Simulation summary

PdSbTe (P2$_{1}$3) was studied in r2SCAN, where its elastic stiffness C11 equals 145 GPa, its elastic stiffness C12 equals 55.5 GPa and its elastic stiffness C44 equals 30.7 GPa.

CdVF$_{6}$ (P-1) was studied in r²SCAN+U, where its elastic stiffness C24 equals 13.6 GPa, its elastic stiffness C25 equals -10.5 GPa, its elastic stiffness C26 equals 1.7 GPa, its elastic stiffness C34 equals -1.0 GPa, its elastic stiffness C35 equals 0.1 GPa and its elastic stiffness C36 equals -0.3 GPa.

Ba3Au2Al2 (Immm) was studied in r2SCAN, where its elastic stiffness C11 equals 63.5 GPa, its elastic stiffness C12 equals 20.5 GPa, its elastic stiffness C13 equals 34.4 GPa, its elastic stiffness C22 equals 49.7 GPa, its elastic stiffness C23 equals 29.0 GPa and its elastic stiffness C33 equals 42.0 GPa.

LiGaBr$_{3}$ (P2$_{1}$/m) was studied in r²SCAN+rVV10, where its elastic stiffness C11 equals 34.3 GPa, its elastic stiffness C12 equals 11.2 GPa, its elastic stiffness C13 equals 9.0 GPa, its elastic stiffness C22 equals 32.7 GPa, its elastic stiffness C23 equals 11.9 GPa and its elastic stiffness C33 equals 32.5 GPa.